{"compound": "a-HfO2 (6.7 OH/nm²)", "system": "1-octanethiol adsorbed, lateral cell area: 2.39 nm²", "method": "HSE06-D3(BJ)//r2SCAN+rVV10", "remark": "not checked against measurements; one patch of a glass that a learned potential made", "E_ads of the molecule (negative = bound) [eV]": -1.76}
{"compound": "pristine Cu(110)", "system": "tetrakis(dimethylamido)hafnium adsorbed on a full inhibitor layer of aniline (bound by aniline → C6H6N* + ½ H2; 3.7 per nm²), less one molecule per cell,, lateral cell area: 1.08 nm²", "method": "optB88-vdW//r2SCAN+rVV10", "remark": "not checked against measurements", "E_ads of the molecule (negative = bound) [eV]": -1.57}
{"compound": "clean TiN(100)", "system": "MoCl5 adsorbed on a full inhibitor layer of phenol (bound by phenol → C6H5O* + ½ H2; 5.6 per nm²), less one molecule per cell,, lateral cell area: 1.78 nm²", "method": "r2SCAN+rVV10", "remark": "not checked against measurements; its electronic state is in doubt; the adsorbed precursor has a lower state, perhaps behind a barrier; the adsorbed precursor is ionized, so this holds only at about one per cell", "E_ads of the molecule (negative = bound) [eV]": -1.80}